compound; space group; method; V/N [Å³ per atom]
Ca8RhAg2; C2/m, monoclinic; r²SCAN; 31
AuPd4Sn; Pm, monoclinic; GGA-PBEsol; 16
MgCdHgZnS4; I-4; GGA-PBEsol; 23
Co6HfZr2Si6; Fmmm, orthorhombic; SevenNet-0 (machine-learned potential); 14
AgSnInSe3; Cmcm, orthorhombic; GGA-PBEsol; 24
BaVNiP2; I-4m2, tetragonal; GGA-PBEsol; 19
Al6S2OSe6; Imm2, orthorhombic; GGA-PBEsol; 23
Sc2Zr3Ni2; C2/m, monoclinic; PET-OMat-S (machine-learned potential); 20